Calculated properties

Calculations on Ir3Ni2 (space group C2/m) with DFT-PBEsol yield a DOS within ~0.2 eV of EF of 1.112 states/eV per atom, a Hill-averaged shear modulus GH of 165.0 GPa, a Hill-averaged Young's modulus of 423.7 GPa, a Poisson's ratio from the Hill-averaged bulk and shear moduli of 0.284, a speed of sound (longitudinal, polycrystalline) of 5.481 km s⁻¹ and a speed of sound (shear waves, polycrystal) of 3.011 km s⁻¹.